Simulation summary

BaAg2Te2 in Pnma by r2SCAN+rVV10 shifted to the HSE06 gap → long-wavelength refractive index 2.97, electronic contribution to the dielectric constant 8.81, refractive index at a wavelength of 589 nm 3.53, optical birefringence (λ → ∞) 0.144, Δn at 589 nm 0.613, direct absorption edge (α = 1 μm⁻¹) 1.52 eV
K$_2$NaCdI$_6$ in P1 by r2SCAN+rVV10 → enthalpy of formation -1.12 eV/atom